{"formula": "post-perovskite calcium iridate", "xc": "rev-vdW-DF2", "m_spin(Ir) [Bohr magnetons]": 0.28}
{"formula": "HoIr", "sg": "Pm-3m", "xc": "revTPSS", "remark": "4f moments left out", "m_spin(Ir) [Bohr magnetons]": 0.00}